Calculated properties

cubic PdBa₂Sb(311) [Fm-3m] (different surface termination) was studied in r2SCAN meta-GGA, where its surface energy equals 0.2 J m-2.